Ti13Bi3 (#38) was studied in r2SCAN, where its average atomic basin volume of titanium from Bader analysis equals 16.3 Å3 and its average atomic basin volume of bismuth from Bader analysis equals 30.1 Å3.